zinc blende ZnSe (F-43m), silicon-on-zinc substitution, defect charge +2, concentration 1e20 cm⁻³, carrier-phonon scattering not included by PBEsol (partly with r2SCAN force constants) + T-matrix and Boltzmann transport (remark: the same calculation in r2SCAN missed its lab check on dopants that give free carriers; the defect's scattering is probably a little low) => κ$_{lat}$(200 K) 21.4 W m-1 K-1, κ$_{lat}$(400 K) 10.7 W m-1 K-1, κ$_{lat}$(600 K) 6.91 W m-1 K-1